Simulation summary

When Pb at the Ge position in ordered NiGe<sub>0.25</sub>Si<sub>0.75</sub> (R3, no. 146) (1-in-4 replacement) is calculated with PBE (remark: doubtful: it includes the strain energy of another functional's geometry), the energy of substitution is 2.26 eV.

When Zr<sub>2</sub>HfN<sub>3</sub> (I4/mmm, no. 139) is calculated with SevenNet-l3i5 (machine-learned potential), the lowest zone-center optical phonon frequency (negative if imaginary) is 115.5 cm⁻¹.

When Tl at the Al position in Bi<sub>3</sub>AlGa<sub>2</sub> (P3m1, no. 156) (1-in-4 replacement) is calculated with PBEsol, the a-axis lattice constant is 4.514 Å, the unit cell dimension c is 11.05 Å, the mean distance between the dopant and its 4 nearest neighbours is 2.915 Å and the volume change per atom is 1.992 %.

We ran PBE on wurtzite cadmium(II) telluride (11-20) (7.0-Å-thick slab) and found that its specific surface energy is 0.19 J m⁻².

When In at the W position in a sheet of WSeTe (1-in-12 replacement) is calculated with PBEsol, the maximum atom-resolved spin moment is 0.078 μB.

When AgFeO2 (R-3m) is calculated with PBEsol, the a-axis lattice constant is 2.812 Å and the unit cell dimension c is 18.94 Å. In the lab, it shows a = 3.039, c = 18.59 Å (delafossite, powder, Guinier camera XRD).

When Zn<sub>2</sub>Mg<sub>2</sub>S<sub>3</sub>Se (11-20) (P3m1, no. 156) (3.9-Å-thick slab) is calculated with SevenNet-l3i5 (machine-learned potential), the specific surface energy is 0.38 J m⁻².

When the (010) surface of Ga3AlPAs3 (Cm) (7.9 Å film) is calculated with r2SCAN, the conduction band minimum below the vacuum level is 4.02 eV.

We ran r²SCAN+D3(BJ) on CNH<sub>6</sub>F (R3m, no. 160) and found that its calculated E<sub>g</sub> (direct) is 7.120 eV.

We ran PW91 on B20 cobalt monosilicide (001) (P2<sub>1</sub>3, no. 198) (11.0-Å-thick slab) and found that its work function φ is 4.54 eV. Measurements on CoSi (P213) find a work function of 4.87 eV (polycrystal).

We ran PBEsol on the (010) surface of K3Na2Cl5 (Immm) (12.1 Å film) and found that its E<sub>vac</sub> − E<sub>VBM</sub> is 6.31 eV.

When hcp elemental thallium ((0001) biaxial strain, ε<sub>∥</sub> = -1%) is calculated with r2SCAN, the density of electronic states g(E) within roughly 0.4 eV on either side of the Fermi level is 0.433 states/eV per atom.

We ran PBEsol on Au<sub>3</sub>Ti (100) (I4/mmm, no. 139) (4.3-Å-thick slab) (remark: doubtful: it includes the strain energy of another functional's geometry) and found that its specific surface energy is 1.66 J m⁻².

When ordered Sn<sub>0.25</sub>Ge<sub>0.125</sub>Si<sub>0.625</sub> (Amm2, no. 38) is calculated with HSE06, the calculated widest band gap in the vicinity of the Fermi level is 0.612 eV and the calculated E<sub>LUMO</sub> − E<sub>HOMO</sub> is 0.612 eV.

We ran PET-MAD-S 1.6 (machine-learned potential) on HfAgRbTe<sub>3</sub> (010) (P2<sub>1</sub>/m, no. 11) (6.3-Å-thick slab) and found that its specific surface energy is 0.46 J m⁻².

We ran PET-OMat-S (machine-learned potential) on In<sub>2</sub>Ni<sub>3</sub>Sb<sub>2</sub> (C2/m, no. 12) and found that its Hill-averaged shear modulus G<sub>H</sub> is 40.66 GPa, its modulus of elasticity (Hill average) is 106.3 GPa, its Voigt-Reuss-Hill Poisson ratio ν<sub>VRH</sub> is 0.307, its polycrystalline longitudinal sound velocity is 4.159 km s⁻¹, its S-wave velocity of the polycrystalline material is 2.194 km s⁻¹ and its Debye temperature Θ<sub>D</sub> from the average sound velocity is 277.4 K.